Calculated properties

| compound | space group | method | result |
|---|---|---|---|
| Ba1 F2 Mo1 O5 Te1 | P2$_1$/c | r²SCAN shifted to the HSE06 gap | onset of direct absorption at 1 per μm 4.13 eV; calculated onset above band gap 0.23 eV; onset of direct absorption at 10 per μm 4.26 eV; direct absorption at 589 nm 0.00 per μm; efficiency of an ideal solar cell 0.5 μm thick by direct absorption 0.0 % |
| Y6CrSb2 | P-62m | r²SCAN+rVV10 | mean Bader charge (Y) 1.20 e; mean Bader charge (Cr) -2.81 e; mean Bader charge (Sb) -2.18 e |
| EuHgSn | P63mc | r²SCAN+U | mean spins with what they induce (Eu) 7.01 μB |
| Ag6 Al6 Y1 | Immm | r²SCAN | bulk modulus 99 GPa |
| Co13 Ni2 | P$\bar{1}$ | r²SCAN | electrons per atom (filled shells, Co 3d) 7.7; band centre from the Fermi level (filled shells, Co 3d) -3.29 eV; electrons per atom (filled shells, Ni 3d) 8.8; band centre from the Fermi level (filled shells, Ni 3d) -2.39 eV |
| Ce2 Na3 Se6 U1 | C2/m | r²SCAN+rVV10 | electron mass (at 4° from a) 0.76 m_e; electron mass (at 4° from the normal to the ab plane) 0.78 m_e; electron mass (along b) 0.79 m_e |
| Co1 O8 Pt3 | R$\bar{3}$m | r²SCAN+rVV10 | mean Bader charge (Co) 1.61 e; mean Bader charge (Pt) 1.63 e; mean Bader charge (O) -0.81 e |
| Y2ScRh4Ge3 | P-4m2 | r²SCAN | resistivity times mean free path along worst axis 26.2 ×10⁻¹⁶ Ω m² |